r2SCAN+SOC predicts that KMo2SbO8 [P-1] has a spin-orbit-induced spin splitting in the valence band of 0.00 meV, a linear spin-splitting coefficient for holes of 0.00 eV Å, a SOC-induced conduction-band spin splitting of 0.00 meV and a conduction-band spin-splitting coefficient α of 0.00 eV Å.